hybrid DFT (HSE06) gives Al on Y's site next to Al on Y's site in cubic Y2O3 (space group Ia-3) (charge -1, spin 1/2, on the Y site with 6 O at a mean 2.28 Å and the Y site with 6 O at a mean 2.28 Å, about C1 symmetry, nucleus: Y with 6 O at 2.21 to 2.41 Å, with the most spin) (remark: hardly checked against measurements for such a metal; the orbital term is left out, and may be large; the isotropic part lacks core polarization) a ⁸⁹Y Fermi contact coupling a_iso of -48.1 MHz and an anisotropic ⁸⁹Y hyperfine parameter b (A∥ = a + 2b) of -4.11 MHz.